Q: What does r2SCAN+D3(BJ) give for MgY2Te4 [R-3m]?
A: The electron band mass is 0.44 m_0.

Task: estimate the r2SCAN meta-GGA result for HgCd6Te7 [I-4m2, #119].
Answer: electron band mass 0.07 m_0

Task: estimate the rev-vdW-DF2 result for InSnS3 [C2/m] (on the lattice of InGeS3).
Answer: electron band mass 0.26 m_0

Q: What does r2SCAN+D3(BJ) give for C7H6FN3O4S2 [P1, #1] (remark: doubtful: the cell isn't fully relaxed)?
A: The electron band mass is 5.39 m_0.

Q: What does DFT-LDA give for CO2 [Pa-3, #205] (at p = 2 GPa)?
A: The electron band mass is 0.89 m_0.

Q: What does r2SCAN+D3(BJ)-ATM give for BaSbS2F [P21/c, #14]?
A: The electron band mass is 0.57 m_0.

Task: estimate the r2SCAN+D3(BJ) result for orthorhombic Sb2S3 (-1.5% isotropic strain within the (100) plane).
Answer: electron band mass 0.41 m_0

Task: estimate the rev-vdW-DF2 result for Al2Te2S3 [C2/m, #12] (same cell size and shape as Ga2Te2S3) (remark: doubtful: two programs disagree under rev-vdW-DF2).
Answer: electron band mass 0.56 m_0